Calculated properties

Ge incorporated on the Sn sublattice in orthorhombic SnBePAs in I212121 (1 in 8) was studied in DFT-HSE06 (remark: doubtful: it includes the strain energy of another functional's geometry), where its energy of substitution equals 0.07 eV.

Pb substituting for Ga in Ga2Si2O7 in P21/c (1 in 8) was studied in SOGGA, where its calculated largest energy gap near the Fermi level equals 2.065 eV and its calculated E_gap (HOMO-LUMO) equals 0.066 eV.